{"formula": "tetragonal BaPbZr₂O₆", "sg": "#123", "xc": "mBJ", "remark": "doubtful", "direction-averaged hole mass mh (harmonic mean) [m_0]": 0.687}
{"formula": "WMoO6", "sg": "Pmc21", "xc": "DFT (PBE)", "direction-averaged hole mass mh (harmonic mean) [m_0]": 1.724}
{"formula": "orthorhombic ordered AlP₀.₅As₀.₂₅Sb₀.₂₅", "sg": "#25", "xc": "PW91", "remark": "doubtful", "direction-averaged hole mass mh (harmonic mean) [m_0]": 0.375}
{"formula": "MgZnSnGeO6", "sg": "R3", "xc": "r2SCAN meta-GGA", "direction-averaged hole mass mh (harmonic mean) [m_0]": 2.267}
{"formula": "tetragonal Rb₂TeBr₅Cl", "sg": "#107", "xc": "DFT-LDA", "remark": "doubtful", "direction-averaged hole mass mh (harmonic mean) [m_0]": 1.101}
{"formula": "CrSiTe3", "sg": "R-3", "xc": "PBE+D3(BJ)", "remark": "doubtful: the gap is so narrow that the bands may be inverted", "direction-averaged hole mass mh (harmonic mean) [m_0]": 0.630}
{"formula": "α-HgI2", "sg": "P42/nmc", "xc": "GLLB-SC", "direction-averaged hole mass mh (harmonic mean) [m_0]": 0.500, "measured": "HgI2 (phase not stated): hole mass 1.03 m_e (single crystal, in the basal plane, 1.2 K, cyclotron resonance)"}
{"formula": "rhombohedral GeTiO₃", "sg": "#148", "case": "ultrathin sheet, 1L", "xc": "rev-vdW-DF2", "direction-averaged hole mass mh (harmonic mean) [m_0]": 1.284}